DFT results

compound	space group	theory	result
Mn6Fe7	R-3m, No. 166	r²SCAN	mass per unit volume 7.15 g/cm³; E_hull (compound itself excluded from the hull) 34 meV atom⁻¹; cohesive energy 3.97 eV atom⁻¹; total density of states (TDOS) at EF 0.52 per eV per atom
Ag4Bi2O5	Pnna, No. 52	r2SCAN+rVV10	shear modulus 20 GPa; Young's modulus 54 GPa